Calculated properties

HSE06 gives a Pt interstitial in GaN (charge +3, spin 1/2, about C1 symmetry, nucleus: Ga with 4 N at 1.93 to 1.98 Å, 4.32 Å from the atom with the most spin) (remark: this charge is never the stable one) a ⁶⁹Ga nuclear quadrupole coupling eQV_zz/h of 22.4 MHz, a η$_Q$ of 0.03, a net unpaired spin inside the atomic Voronoi polyhedron of 0.026 electrons, a s-projected spin magnetization within the atom's PAW sphere of 0.005 electrons, a net p-electron spin within the atom's projector augmented-wave sphere of 0.022 electrons and an atomic d spin population ρ$_d$ (PAW sphere) of 0.004 electrons.